Computed values

Calculations on F₃Rb [R3̄m, rhombohedral] with G₀W₀@r2SCAN yield a minimum direct band gap E_g (G0W0 on r2SCAN) of 7.47 eV and an energy difference between the lowest direct and fundamental quasiparticle gaps (G₀W₀, r²SCAN starting point) of 0.06 eV.

With G₀W₀@r2SCAN, we obtain for AlCs₂F₆Na [Fm3̄m, cubic] a minimum direct band gap E_g (G0W0 on r2SCAN) of 11.69 eV and an energy difference between the lowest direct and fundamental quasiparticle gaps (G₀W₀, r²SCAN starting point) of 0.05 eV.